wolfram (Im-3m, cubic), [110] tensile deformation with full transverse and shear relaxation; DFT-PBEsol; true axial stress σ<sub>t</sub> under 1% tensile strain: 3.94 GPa; true axial stress σ<sub>t</sub> under 2.5% tensile strain: 9.71 GPa; true axial stress σ<sub>t</sub> under 5% tensile strain: 18.5 GPa; true axial stress σ<sub>t</sub> under 7.5% tensile strain: 26.4 GPa; true axial stress σ<sub>t</sub> under 10% tensile strain: 32.5 GPa; true axial stress σ<sub>t</sub> under 12.5% tensile strain: 37.3 GPa
single Cu adatom at an Mg-substituted close-packed step of Cu(100), with every second edge atom replaced by Mg; RPBE (remark: the same calculation in r2SCAN+rVV10 missed its lab check on barriers; the adatom is metastable, as it's lower once it enters or rearranges the surface; the added element's arrangement is assumed); activation energy for adatom hopping on the upper terrace: 0.519 eV; energy barrier for hops parallel to the step, at its lower edge: 0.438 eV; interlayer hopping barrier E<sub>a</sub>, upper step edge → lower terrace: 0.528 eV; Ehrlich-Schwoebel (ES) barrier, hopping mechanism, as descent saddle minus terrace saddle: 0.058 eV; energy barrier for an adatom at the upper step edge to descend by exchange with a step-edge atom: 0.273 eV; ESB for descent by exchange (descent transition state relative to terrace transition state): -0.198 eV
rhodium monosilicide (P2<sub>1</sub>3, cubic), paired Rh and Si vacancies; DFT-r2SCAN (remark: this method missed its lab check on diffusion in compounds; a lower path may exist); migration energy: 1.32 eV; activation energy for diffusion (formation + migration), stoichiometric crystal at 300 °C: 3.42 eV; E<sub>m</sub> relative to the lowest metastable minimum on the path: 1.29 eV
NH<sub>3</sub>* + F* → NH<sub>2</sub>* + HF* on the Si-terminated PtSi(011) surface (b < a < c); harmonic transition-state theory on r2SCAN+rVV10//rev-vdW-DF2 (remark: the same calculation in rev-vdW-DF2 missed its lab check on barriers; the saddle is mainly another motion than the bond's breaking); log₁₀(k<sub>1</sub>/s⁻¹), forward step, per site with θ = 1 for each adsorbed reactant, T = 200 °C: -4.4; log₁₀(k<sub>1</sub>/s⁻¹), forward step, per site with θ = 1 for each adsorbed reactant, T = 300 °C: -1.4; log₁₀(k<sub>1</sub>/s⁻¹), forward step, per site with θ = 1 for each adsorbed reactant, T = 400 °C: 0.7; log₁₀(k_−1/s⁻¹), reverse step, per site with θ = 1 for each reacting adsorbate, T = 300 °C: 11.8
the reaction SiCl2CH3* → SiClCH3* + Cl* on Ni(111); optB88-vdW//rev-vdW-DF2 (remark: not checked against measurements); ΔE<sub>rxn</sub> (species adsorbed separately): -0.52 eV
surface reaction SiH<sub>2</sub>F_ads → SiHF_ads + H_ads on C54-type TiSi<sub>2</sub>(131) terminated by both Si and Ti atoms (axis convention a < b < c); rev-vdW-DF2 (remark: not checked against measurements); ΔE<sub>rxn</sub> (species adsorbed separately): 0.11 eV
non-crystalline In<sub>2</sub>O<sub>3</sub>, In atom (with a share of the trapped electrons; neighbours O at 2.09, 2.20 and 2.27 Å; nearest metal In at 3.09 Å; 1.62 Å from the defect) at an O vacancy (charge 0; the missing O was bonded to 4 In; nearest metals In at 1.6 Å, In at 2.1 Å, In at 2.1 Å and In at 2.7 Å); LAK ΔSCF on r2SCAN geometries (remark: not checked against measurements; a learned potential made the glass; it may ionize in a larger cell); In 3d core-level shift (CLS) from the mean In binding energy in the pristine film: -0.33 eV
HfO2 (Pca21), Ta on Hf's site, net spin 1 μB at charge -2 and 0 μB at charge -3, in a metastable form at charge -3; DFT-HSE06 (remark: one charge is never the lowest (negative U); such barriers missed their lab check, and real ones can be far lower); classical thermal barrier for electron capture from the 1D configuration-coordinate model, starting charge state -2: 0.06 eV; E<sub>b</sub> (Marcus), electron capture, q = -2: 0.03 eV
gas-phase dissociative ionization e⁻ + GeMe2Cl2 → GeMe2Cl + Cl⁺ + 2 e⁻; ωB97M-V//ωB97X-D3(BJ) (remark: not checked against measurements); minimum energy thermochemically required for the reaction at 0 K: 17.27 eV
F-terminated amorphous Al<sub>2</sub>O<sub>3</sub> (7.2 F nm⁻²), F atom (in F3Si; bonded to Si; one of 2 alike) of reacted SiF4 (split into F3Si (on Al, F and O) and F (on Al)), adsorbed at a surface density of 0.90 × 10¹⁴ per cm²; PBEsol ΔSCF on r2SCAN+rVV10 geometries (remark: its lab check passed, but had no case like this; one small patch, and a learned potential made the glass; the surface is metastable, as it has a lower form; other products may be lower); F 1s core-electron binding energy (CEBE) from the adsorbate-free substrate's vacuum level on a scale anchored to one measured line: 693.37 eV
Si(111) terminated with one H per outermost Si atom, etch step (*Si)SiCl3 + HCl(g) → *SiH + SiCl4(g) (HCl breaking the last Si-Si back bond; once the site has reacted with 2 HCl), 1.15 nm² surface cell; ωB97M-V//r2SCAN+rVV10 with a CCSD(T) cluster correction (remark: not checked against measurements; other bonds change too; the product probably lies well above its usual form); reaction energy from the separated reactants to the separated products: -0.39 eV
NbCl<sub>4</sub>* on Si-terminated NbSi<sub>2</sub>(10-12); rev-vdW-DF2; minimum bond length from adsorbed-species niobium to surface silicon: 2.54 Å; nearest-neighbor distance from adsorbate Nb to surface Nb: 3.07 Å; minimum bond length from adsorbed-species chlorine to surface silicon: 2.23 Å; minimum bond length from adsorbed-species chlorine to surface niobium: 2.61 Å; max. Nb-Cl bond length (adsorbate): 2.80 Å
the aqueous cleavage of the Ge-H bond of GeH(GeH3)2-H (a cluster model of germanium) by F⁻, 1 further explicit water, etchant at 1 mol/L, direct path with no adduct; ωB97M-V/SMD//B3LYP-D4 (remark: this method missed its lab check; with so few waters the separated reactants lie too high, so the etchant seems too reactive); ΔE<sub>elec</sub> of the reactant complex vs. separated reactants: -12.9 kJ/mol; electronic energy of the transition state relative to the separated reactants (Ge-F forms, Ge-H breaks and H transfer): 115.4 kJ/mol; electronic energy of the post-reactive complex measured from the reactants at infinite separation: 10.5 kJ/mol
Σ25 (430)[001] symmetric tilt grain boundary in CsCl-type RhAl; DFT-r2SCAN; shortest Al–Al interatomic distance: 2.51 Å; minimum Al-Rh distance: 2.44 Å; shortest Rh–Rh interatomic distance: 2.67 Å
gaseous VO(OiPr), name: isopropoxooxovanadium; B2GP-PLYP-D3(BJ)//ωB97X-D3(BJ) (remark: not checked against measurements; spin-contaminated); vertical ionization energy: 7.96 eV
adsorbate-free Mo(110), surface Mo atom (bonded to 10 Mo, and to O and S of the adsorbate; 0.1 Å above the adsorbate-free surface's top heavy atom) beside reacted MeSO3H (split into CH3OS (on Mo), O (on Mo) and OH (on Mo)), adsorbed at a surface density of 0.89 × 10¹⁴ per cm²; PBEsol ΔSCF on r2SCAN+rVV10 geometries (remark: its lab check passed, but had no case like this; other products may be lower); Mo 3d5/2 binding energy (referenced to the Fermi level, calibrated to one measured line): 227.91 eV; E<sub>B</sub>(Mo 3d5/2) − E<sub>B</sub>(substrate Mo 3d5/2): 0.01 eV
silicon atom replacing hafnium in a free-standing 1T-HfS<sub>2</sub> monolayer; dielectric-dependent range-separated hybrid r2SCAN (remark: one charge is never the lowest in HSE06 (negative U); such values missed their lab check); ε(+2/+1) − E<sub>v</sub>: 0.80 eV; E<sub>c</sub> − ε(+2/+1): 2.26 eV; ε(+2/+1) vs. vacuum: -6.70 eV; ε(+1/0) − E<sub>v</sub>: 0.39 eV; E<sub>c</sub> − ε(+1/0): 2.66 eV; ε(+1/0) vs. vacuum: -7.10 eV
N_O in low-density a-InGaZnO<sub>4</sub> (4.75 g/cm³), net defect charge 0, nitrogen forming bonds of 1.90 and 1.93 Å to gallium and 2.23 Å to indium; DFT-r2SCAN (remark: a learned potential made the glass); Bader charge on that N atom: -1.18 e
[TiO(C<sub>2</sub>H<sub>3</sub>O<sub>2</sub>)(H<sub>2</sub>O)<sub>4</sub>]⁺ cation in water, distorted pentagonal bipyramidal, singlet, ligand bound by 2 carboxyl O; ligand, in any protonation state: acetate; B3LYP-D4/C-PCM with no outer waters; distance from the most positive H to its bonded O atom: 0.972 Å; zero-point vibrational energy (ZPVE): 402.5 kJ/mol; CN of Ti: 7
tetragonal germanium(IV) oxide, Si<sub>Ge</sub> defect, neutral charge state; DFT-HSE06; d(Si–O) for the 4 closest O atoms: 1.80 Å; k<sub>stretch</sub>(Si–O) for the 4 nearest O atoms: 5.1 eV/Å²; Si–O distance (5th to 6th nearest O atoms): 1.85 Å; Si–O stretching force constant for the 5th to 6th nearest O atoms: 1.0 eV/Å²
aqueous cleavage of the Si-As bond of Si(OH)3-AsH2 (a cluster model of arsenic-doped silicon) by OH⁻, 1 M etchant, 3 more waters treated explicitly, associative channel; B3LYP-D4/C-PCM (remark: this method missed its lab check); Gibbs energy change at 25 °C on going from the structure at the foot of the ωB97M-V barrier to the one at its top: 70.0 kJ/mol
gallium mononitride, Er<sub>Ga</sub> defect, neutral point defects, number density 1·10²⁰ cm⁻³; HSE06 (partly with r2SCAN force constants) + T-matrix and Boltzmann transport (remark: the same calculation in r2SCAN missed its lab check; from a small supercell, whose images affect the defect strongly); average phonon-defect scattering rate at 1 THz due to force-constant changes only: 0.14 ns⁻¹; average phonon-defect scattering rate at 1.5 THz due to force-constant changes only: 0.79 ns⁻¹; average phonon-defect scattering rate at 2 THz due to force-constant changes only: 2.9 ns⁻¹; average phonon-defect scattering rate at 3 THz due to force-constant changes only: 30 ns⁻¹; average phonon-defect scattering rate at 4 THz due to force-constant changes only: 82 ns⁻¹; average phonon-defect scattering rate at 6 THz due to force-constant changes only: 20 ns⁻¹
H/Si(100)-(2×1) (1 H per dimer atom) vs a-SiO<sub>2</sub> (OH density 4.1 nm⁻²), initial uptake of tricarbonyl(trimethylenemethane)ruthenium after the inhibitor (dimethylamino)trimethylsilane (100 Pa; a layer with a one-molecule gap in each cell wherever it stays), partial pressure of the precursor: 10 Pa; transition-state theory on r2SCAN+rVV10 (no better than guessing on published processes) (remark: this method missed its lab check on sticking probabilities; first steps on ideal surfaces, not a film's selectivity; one patch of a glass that a learned potential made; the reference surface relaxed to a lower form; the slab has a lower form; this approach missed its lab check on selectivity; uptake on H-terminated Si is rough; uptake on SiO2 is rough); log10 uptake rate ratio (H-terminated Si/SiO<sub>2</sub>) at 150 °C: 0.4
reaction Ti(CH3CH(CH3)O)4(g) + 6 Al(CH3)2Cl(g) → Al3Ti(s) + 3 Al(CH3)Cl2(g) + 4 CH3CHCH2(g) + 4 CO(g) + 8 H2(g) + 5 CH3(g); rev-vdW-DF2 (remark: this method missed its lab check, putting depositions too far uphill); ZPE-uncorrected reaction energy (electronic energies only): 23.31 eV; free energy change of the reaction at 200 °C, 1 bar of each gas: 10.25 eV; free energy change of the reaction at 300 °C, 1 bar of each gas: 8.03 eV; free energy change of the reaction at 400 °C, 1 bar of each gas: 5.81 eV
monoclinic gallium sesquioxide, C<sub>O</sub> defect, O site surrounded by 3 Ga atoms averaging 1.91 Å away, m<sub>tot</sub>(q = +4) = 0 μB, m<sub>tot</sub>(q = +3) = 1 μB, q = +4 not in its ground-state configuration; DFT-HSE06 (remark: it has rearranged away from the named sites; one charge is never the lowest (negative U); an unsure charge correction; from an extrapolated curve; such barriers missed their lab check, and real ones can be far lower); classical thermal barrier for electron capture from the 1D configuration-coordinate model, starting charge state +4: 0.07 eV
the reaction SiH3Cl* → SiH2Cl* + H* on Si-terminated CoSi2(111) precovered with 16.1 Si per nm², 1.12 nm² cell; r2SCAN+rVV10//rev-vdW-DF2 (remark: not checked against measurements); ΔE<sub>rxn</sub> (species adsorbed separately): -1.08 eV
oxygen vacancy in amorphous In–Ga–Zn–O (In:Ga:Zn = 1:1:2), model 4 (162 atoms/cell), Fermi level at E<sub>C</sub>, reservoir ½O<sub>2</sub>; HISS (remark: a learned potential made the glass; not checked against measurements; corrected for the glass's own relaxation); sum of the lowest formation energy and the long-range migration barrier, charge +2: 4.72 eV
Sb in place of one Co atom 0.9 Å below the Co/Si-terminated CoSi(100) surface, Sb relaxes off the site; r2SCAN+rVV10 on rescaled rev-vdW-DF2 geometries (remark: the same calculation in rev-vdW-DF2 missed its lab check on pure metals; the slab may have a lower magnetic state; the clean slab may be magnetic); E<sub>f</sub>(Sb_Co) vs. SbH<sub>3</sub>(g) − 3/2 H<sub>2</sub>(g) and FM solid Co: -1.41 eV
decomposition of adsorbed HCl to Cl and H adatoms on Si-terminated tetragonal-phase MoSi<sub>2</sub>(112) already carrying 14.5 O adatoms per square nanometer, surface cell area 1.24 nm²; harmonic transition-state theory on r2SCAN+rVV10//rev-vdW-DF2 (remark: the same calculation in rev-vdW-DF2 missed its lab check on clean surfaces' barriers; the surface itself rearranges; the layer rearranges into a higher form than its reference, and a lower one may exist; the layer has a lower arrangement that the search missed; may include a further rebuilding of the surface); log₁₀(k_−1/s⁻¹), reverse step, per site with θ = 1 for each reacting adsorbate, T = 300 °C: -5.7
perovskite SrTiO<sub>3</sub>:Ca (4 Ca_Sr per 8 f.u.), single SQS, (001) film under -1% biaxial strain, space group Pm, pseudocubic axes a ≤ b; r2SCAN+rVV10 (remark: not checked against measurements; for one orientation of the dopants); a-axis lattice constant: 3.829 Å; lattice constant b: 3.829 Å; unit-cell edge length c: 3.892 Å; V/f.u.: 57.06 Å^3
amorphous indium gallium zinc oxide with an atomic ratio of In:Ga:Zn = 2:2:1, In atom (bonded to 6 O at 2.12 to 2.63 Å), non-defective cell, melt-quench realization 4; DFT-r2SCAN (remark: such values missed their lab check, which had only other elements; a learned potential made the glass); C_Q(¹¹⁵In): 286 MHz; electric field gradient asymmetry parameter: 0.41
isolated neutral Ar–Ni diatomic system, classical trajectories on the repulsive branch of the lowest potential curve found, at the stated c.m. energy; scalar-relativistic MP2 (remark: not checked against measurements; less sure, as one determinant describes the pair poorly; far from CCSD(T), as second order isn't enough); momentum-transfer cross section at 100 eV: 2.99 Å²; momentum-transfer cross section at 300 eV: 1.80 Å²; momentum-transfer cross section at 1000 eV: 0.971 Å²; momentum-transfer cross section at 3000 eV: 0.465 Å²